DFT results

Formula	Symmetry	Method	Density [g/cm3]	Decomposition energy (negative if stable) [meV per atom]	Atomization energy per atom [eV per atom]
Ni3O4	#65	r2SCAN	5.84	11	4.73